{"compound": "Ta₂Nb₄CN₅", "space_group": "C2/m, no. 12", "system": "(100) surface, 11.3 Å thick film", "method": "MS-B86bl", "remark": "doubtful: it includes the strain energy of another functional's geometry", "surface formation energy [J m-2]": 2.30}
{"compound": "ordered Mg₀.₅Cd₀.₅S", "space_group": "Pmc2₁, no. 26", "system": "(010) surface, 21.1 Å thick film", "method": "DFT-r2SCAN", "surface formation energy [J m-2]": 0.47}
{"compound": "Pb₃SeTe₂", "space_group": "P4/nmm, no. 129", "system": "(110) surface, 9.6 Å thick film", "method": "DFT-PBEsol", "remark": "doubtful: the k-mesh, or the interpolation on it, may be too coarse", "surface formation energy [J m-2]": 0.18}
{"compound": "V2Mn3CoSi2", "space_group": "R3m", "system": "(11-20) surface, 3.9 Å film", "method": "DFT-PBEsol", "remark": "doubtful", "surface formation energy [J m-2]": 2.83}